First-principles data

Task: estimate the r²SCAN result for a W_{Al} center in AlN (charge +3).
Answer: nearest-neighbor W–N distance (3 N atoms) 1.88 angstrom, W–N stretching force constant for the 3 nearest N neighbors 25.1 eV/Å², W–N distance (4th nearest N atom) 1.88 angstrom and bond-stretching force constant k between W and its 4th closest N atom 23.5 eV/Å²